Compound; System; Theory; Remark; Energy change on moving the solute from an interstitial site in bulk Mo to the most stable segregation site [eV]
B at the Σ17 (530)[001] symmetric tilt boundary in bcc Mo; 0.87 nm² per solute atom; r2SCAN meta-GGA; this method missed its lab check; -3.23
interfacial C in the Mo(110)/N-TiN(111) coincidence interface (N-terminated TiN); areal solute density 1/0.98 nm⁻², commensurate 14:13 surface cells, θ = 0.8°, ε(TiN) = 0.2%, -2.7%; RPBE; "not checked against measurements; an idealized interface, with no sites tried inside the TiN"; -1.49